Calculated properties

Ba3Au3In6SiGe2 (space group Fmm2) was studied in DFT (r2SCAN), where its mean nearest-neighbour (NN) separation for silicon equals 2.464 angstrom.